According to r²SCAN, TiNb2C3 (P-3m1) has an in-plane ρλ product of 9.450 10⁻¹⁶ Ω m², a bulk resistivity × MFP, c direction of 9.118 10⁻¹⁶ Ω m², a polycrystalline Poisson's ratio ν (Hill average) of 0.212, a longitudinal wave velocity of the polycrystalline aggregate of 9.148 km s⁻¹, an isotropic aggregate V_S of 5.529 km s⁻¹ and a θ_D from the mean sound velocity of 820.8 K.
At the r²SCAN level, IrCuAl2 (P4/mmm) shows an in-plane ρλ product of 17.29 10⁻¹⁶ Ω m² and a bulk resistivity × MFP, c direction of 8.664 10⁻¹⁶ Ω m².
At the GGA-PBEsol level, bcc molybdenum ((001) plane strained biaxially by -1.6%) shows an in-plane ρλ product of 5.715 10⁻¹⁶ Ω m², a bulk resistivity × MFP, c direction of 5.636 10⁻¹⁶ Ω m², an energy relative to the unstrained structure of 14.94 meV atom⁻¹ and a mean biaxial stress (tension positive) of -9.628 GPa.
According to LDA, B2 MgAg (Pm-3m) (+3% biaxial strain in the (001) plane) has an in-plane ρλ product of 9.115 10⁻¹⁶ Ω m², a bulk resistivity × MFP, c direction of 9.051 10⁻¹⁶ Ω m² and an energy relative to the unstrained structure of 8.647 meV atom⁻¹.